Computed values

W3TaSi8 in P4/mmm by HLE17 → density of states within about 0.4 eV of the Fermi level 0.196 states/eV per atom
YScCuAg in F-43m by rSCAN → calculated band gap 0.00 eV
Mg4Zn3O7 in I4/mmm, -4.5% biaxial strain in the (001) plane, other dimensions held by r²SCAN → mean distance to the nearest neighbour 2.019 Å, shortest distance from Zn to its first shell of neighbours 2.019 Å, longest distance from Zn to its first shell of neighbours 2.196 Å
Ir2CuZn4 in Cmmm by r²SCAN+SOC → density of states within about 0.2 eV of the Fermi level 0.252 states/eV per atom
Cd3Zn3S5Se in P3m1 by r²SCAN+D3(BJ) (remark: doubtful: it includes the strain energy of another functional's geometry) → formation energy -0.88 eV/atom
CoNiB2 in Amm2 by rMS-RPBEl → density of states within about 0.2 eV of the Fermi level 0.484 states/eV per atom, mean Fermi velocity 3.535 10⁵ m/s
NaLi2V3O6 in Cm by PET-OMAD-S (machine-learned potential) → shear modulus (Hill average) 110.7 GPa, Young's modulus (Hill average) 270.6 GPa, Poisson's ratio (Hill average) 0.222, longitudinal speed of sound in a polycrystal 8.212 km/s, transverse speed of sound in a polycrystal 4.907 km/s, elastic Debye temperature 789.1 K
Fe3CuNi2Ge2 in Fmmm by r²SCAN → magnetic moment 1.02 μB/atom